Simulation summary

[PET-OMat-S (machine-learned potential)] CGaMnV [P-6m2, #187]: lowest optical phonon at the zone centre (negative if imaginary) = 96.27 cm⁻¹
[PBEsol] Li3PSSe3 [Cm]: lowest optical phonon at the zone centre (negative if imaginary) = 50.96 cm⁻¹, mean electronic relative permittivity = 5.199, long-wavelength refractive index (mean over directions) = 2.280
[MACE-MPA-0 (machine-learned potential)] AuSO4 [I-4]: lowest optical phonon at the zone centre (negative if imaginary) = 56.39 cm⁻¹
[PET-OMAD-S (machine-learned potential)] TaRuGe [P-6m2]: lowest optical phonon at the zone centre (negative if imaginary) = 96.47 cm⁻¹
[PBEsol] Fe8Co4SnGe3 [P-43m]: lowest optical phonon at the zone centre (negative if imaginary) = 106.9 cm⁻¹
[SevenNet-l3i5 (machine-learned potential)] Ca2TiSe4 [Cmmm]: lowest optical phonon at the zone centre (negative if imaginary) = -103.7 cm⁻¹
[LDA] HNbS2 [R3m, #160]: lowest optical phonon at the zone centre (negative if imaginary) = 260.4 cm⁻¹
[PBEsol] Au5In [R32]: lowest optical phonon at the zone centre (negative if imaginary) = 43.56 cm⁻¹
[WC] CoSiTa [F-43m, #216]: lowest optical phonon at the zone centre (negative if imaginary) = 276.1 cm⁻¹
[PET-OMAD-S (machine-learned potential)] Mo5Nb2 [C2/m, #12]: lowest optical phonon at the zone centre (negative if imaginary) = 131.5 cm⁻¹
[MACE-MPA-0 (machine-learned potential)] GaRu2Sc3 [P4/mmm, #123]: lowest optical phonon at the zone centre (negative if imaginary) = 92.05 cm⁻¹
[PBEsol] Ga3Nb4 [P6/mmm, #191]: lowest optical phonon at the zone centre (negative if imaginary) = 82.82 cm⁻¹